DFT results

Calculations on [In(CH5N)(H2O)5]³⁺ dissolved in water (octahedral, singlet, ligand bound by 1 amine N; ligand, in any protonation state: methylamine) with ωB97M-V/SMD//B3LYP-D4 with no outer waters yield an intrinsic atomic orbital charge on In of 1.72 e, an intrinsic atomic orbital charge on the methylamine ligand of 0.31 e, a mean intrinsic atomic orbital charge per water ligand of 0.19 e and an intrinsic atomic orbital charge on the most positive H of 0.447 e. Calculations on aqueous [In(C2H3O2)(OH)(H2O)4]⁺ (octahedral, singlet, ligand bound by 1 carboxyl O; ligand, in any protonation state: acetate) with ωB97M-V/SMD//B3LYP-D4 with no outer waters yield an intrinsic atomic orbital charge on In of 1.63 e, an intrinsic atomic orbital charge on the acetate ligand of -0.59 e, a mean intrinsic atomic orbital charge per water ligand of 0.14 e, an intrinsic atomic orbital charge on the hydroxide ligand of -0.61 e and an intrinsic atomic orbital charge on the most positive H of 0.440 e. Calculations on the [In(C10H12N2O8)(H2O)2]⁻ anion in water (dodecahedral, singlet, ligand bound by 2 amine N and 4 carboxyl O; ligand, in any protonation state: ethylenediaminetetraacetate) with ωB97M-V/SMD//B3LYP-D4 with no outer waters yield an intrinsic atomic orbital charge on In of 1.41 e, an intrinsic atomic orbital charge on the ethylenediaminetetraacetate ligand of -2.63 e, a mean intrinsic atomic orbital charge per water ligand of 0.11 e and an intrinsic atomic orbital charge on the most positive H of 0.420 e. With ωB97M-V/SMD//B3LYP-D4 with no outer waters, we obtain for the [In(C2H4N4)(OH)(H2O)4]²⁺ complex in water (octahedral, singlet, ligand bound by 1 ring N, protonated at ring N; ligand, in any protonation state: 3-amino-1,2,4-triazole) an intrinsic atomic orbital charge on In of 1.62 e, an intrinsic atomic orbital charge on the 3-amino-1,2,4-triazole ligand of 0.32 e, a mean intrinsic atomic orbital charge per water ligand of 0.16 e, an intrinsic atomic orbital charge on the hydroxide ligand of -0.59 e and an intrinsic atomic orbital charge on the most positive H of 0.442 e. With ωB97M-V/SMD//B3LYP-D4 with no outer waters, we obtain for [In(C2H7NO)2(H2O)2]³⁺ dissolved in water (distorted octahedral, singlet, ligand bound by 2 alcohol OH and 2 amine N, protonated at coordinated alcohol O ×2; ligand, in any protonation state: ethanolamine) an intrinsic atomic orbital charge on In of 1.62 e, a mean intrinsic atomic orbital charge per ethanolamine ligand of 0.50 e, a mean intrinsic atomic orbital charge per water ligand of 0.19 e and an intrinsic atomic orbital charge on the most positive H of 0.447 e.